| formula | symmetry | theory | formation energy [eV per atom] | expt. |
|---|---|---|---|---|
| Bi3Pt2Li | R3m, No. 160 | DFT-r2SCAN | -0.4 | - |
| MoSe2 | C2/m | HSE06+D3 | -0.6 | MoSe2 (P63/mmc): formation enthalpy = -234.4 kJ/mol (298 K, fluorine combustion calorimetry) |
| Pd2Li3Br7 | P-1, No. 2 | r2SCAN+rVV10 | -1.0 | - |
| SnZnAg2S4 | I-4, No. 82 | r2SCAN+rVV10 | -0.5 | - |
| Na2CaTiS4 | P2 | DFT-r2SCAN | -1.7 | - |
| Al2LuLaO6 | P21/m, No. 11 | DFT-r2SCAN | -3.6 | - |
| KNaLi12S7 | P-6 | r2SCAN+rVV10 | -1.5 | - |
| CrTeI | I41md, No. 109 | r2SCAN+rVV10 | -0.5 | - |